compound, space group, method, remark, result
Bi4AuPd2, R-3m, r2SCAN+rVV10, "metallic, and in good metals electrons carry most of the heat", bulk over shear modulus 4.93; longitudinal sound speed 3.09 km/s; transverse sound speed 1.23 km/s; mean sound speed 1.40 km/s; Debye temperature 143 K; minimum lattice thermal conductivity 0.36 W/(m K)
SnNb4C2S, P-6m2, r²SCAN, -, bulk modulus 180 GPa